DFT results

LAK on r2SCAN geometries run on amorphous indium gallium zinc oxide with an atomic ratio of In:Ga:Zn = 1:3:6, O atom (bonded to 2 In and 2 Zn; 3.80 Å from the defect) at an O vacancy holding one H (charge -1; as H on metal; the missing O was bonded to 3 In and 1 Zn; nearest metals In at 2.1 Å, Zn at 2.3 Å, In at 2.4 Å, In at 2.4 Å and In at 3.1 Å) (remark: such values missed their lab check; a learned potential made the glass; it may ionize in a larger cell; metals trap two of the electrons, and in HSE06 such forms are almost never as stable as charge +1) finished: ¹⁷O QCC (C_Q) = -1.43 MHz
r²SCAN run on a-In-Ga-O (cation ratio In:Ga = 2:1), O atom (bonded to 3 In and 1 Ga; 2.30 Å from the defect) at an O vacancy (charge 0; the missing O was bonded to 2 In and 1 Ga; nearest metals In at 1.7 Å, In at 1.9 Å, Ga at 2.0 Å, In at 3.6 Å and In at 3.8 Å) (remark: such values missed their lab check; a learned potential made the glass) finished: ¹⁷O QCC (C_Q) = -2.76 MHz, quadrupolar asymmetry parameter ηQ = 0.65